- HPbOI, P substituting for O in a sheet, 25% P: vdW-DF-cx (remark: doubtful) workfunction 4.76 eV
- CoZrHfSi2(100) surface (#119), film 7.6 angstroms in thickness: DFT-PBEsol workfunction 4.21 eV
- Sc5TiIn6 (Immm), (001) surface, 19.9 Å film: DFT-r2SCAN workfunction 3.84 eV
- AuTa3(110) surface (#123), film 4.8 angstroms in thickness: mBEEF workfunction 4.53 eV
- InPtRh2(100) surface (#139), film 8.0 angstroms in thickness: r2SCAN+SOC workfunction 4.90 eV
- Ir2Mo(101) surface (#141), film 7.6 angstroms in thickness: DFT-HSE06 workfunction 4.78 eV
- TaP(100) surface (#109), film 9.9 angstroms in thickness: DFT-r2SCAN workfunction 4.84 eV
- CoMnB2(010) surface (#26), film 11.9 angstroms in thickness: DFT-HSE06 (remark: doubtful: the cells may be in different spin or electronic states, so their differences needn't come from the stated change) workfunction 3.90 eV
- GaHf6Sb2(10-10) surface (#189), film 13.0 angstroms in thickness: DFT-HSE06 workfunction 3.79 eV
- AlBiO4 (Cmmm), (100) surface, 13.0 Å film: rev-vdW-DF2 workfunction 7.30 eV
- Mo8W2Nb(110) surface (#12), film 8.3 angstroms in thickness: vdW-DF2 workfunction 4.46 eV
- Ni3Pt4W2, thin (100)-oriented layer, roughly 8 angstroms thick, using the ordered phase's crystallographic axes: HSE03 workfunction 4.22 eV